* gas-phase reaction Ti(NMe2)3(OSiH3) → Ti(NMe2)2(OSiH3) + NMe2: a collision-limit estimate on PBE0-D3(BJ) (remark: not checked against measurements) log10 of an upper bound on the high-pressure rate constant in s⁻¹ at 200 °C -13.9, log10 of an upper bound on the high-pressure rate constant in s⁻¹ at 300 °C -7.9, log10 of an upper bound on the high-pressure rate constant in s⁻¹ at 400 °C -3.7
* reaction Mo(CH2CHCH2)Cp(CO)2* → Mo(cyclo[CCHCHCHCH])(CH2CHCH2)(CO)2* + H* on Mo(110) precovered with 1.7 (Cp) per nm², 1.75 nm² cell: RPBE//rev-vdW-DF2 energy of the activated complex relative to the reactant in the gas phase 0.00 eV, E_TS(covered) − E_TS(clean), both relative to the gas phase 1.06 eV